crystal & symmetry & functional & result & measured \\
\hline
As2 Cs3 K1 Rb2 & P3m1, #156 & r²SCAN+rVV10 & formation energy -0.44 eV per atom & - \\
O8 Rb1 S2 Sn1 & P$\bar{3}$, #147 & DFT (r2SCAN) & electron density of states mass 1.0 m_e; effective density of conduction states at 300 K 2.6e+19 per cm³; distance to the next conduction band of its spin 3.96 eV; distance to the conduction bottom of the other spin 3.76 eV; hole mass 24 m_e; hole density of states mass 19 m_e & - \\
Ca1 Mn1 Sb2 & P4/nmm, #129 & r²SCAN+rVV10 & nearest neighbours (Mn–Sb) 2.74 Å; nearest neighbours (Sb–Sb) 3.05 Å; nearest neighbours (Ca–Sb) 3.29 Å & - \\
N2 Nb1 O2 Ta1 & C2/m, #12 & r²SCAN shifted to the HSE06 gap & refractive index at 589 nm (nearly perpendicular to the ab plane) 2.59; refractive index at 589 nm (along b) 2.72; refractive index at 589 nm (at 8° from a) 2.91 & - \\
IrPdIn2 & P4/mmm & DFT (r2SCAN) & electrons per atom (filled shells, In 5p) 2.1; band centre from the Fermi level (filled shells, In 5p) -4.46 eV & - \\
Sr2OSe & P4/nmm & r²SCAN+rVV10 & distance to the next valence band 0.05 eV & - \\
Cl1 O1 Pa1 S1 & R3m, #160 & r²SCAN+rVV10 & theoretical band gap 1.97 eV & - \\
Cl6 Pb1 U1 & P$\bar{3}$1c, #163 & r²SCAN+U & hole mass (in the ab plane) 4.8 m_e; hole mass (along c) 16 m_e & - \\
Ag1 Sn3 Y2 & Fmmm, #69 & DFT (r2SCAN) & interband ε2 (0.5 eV) 74; interband ε2 (0.75 eV) 61; interband ε2 (1 eV) 47; interband ε2 (1.25 eV) 40; interband ε2 (1.5 eV) 31; interband ε2 (2 eV) 23 & - \\
Ag1 Ti2 Zn3 & P4/mmm, #123 & DFT (r2SCAN) & mean Bader charge (Ti) 1.00 e; mean Bader charge (Ag) -0.25 e; mean Bader charge (Zn) -0.59 e & - \\
H & Pa$\bar{3}$, #205 & r²SCAN+rVV10 & energy above hull 0.0 meV/atom; cohesive energy 2.34 eV/atom; density 0.14 g/cm³ & H2 (solid, P63/mmc): cohesive energy 2.25 eV per atom (heat of atomization at melting point), density 0.0871 g/cm³ (solid at melting point) \\
Br9 Cd2 Rb3 Sr1 & P$\bar{3}$m1, #164 & r²SCAN+rVV10 & nearest neighbours (Cd–Br) 2.71 Å; nearest neighbours (Sr–Br) 2.94 Å; nearest neighbours (Rb–Br) 3.73 Å & - \\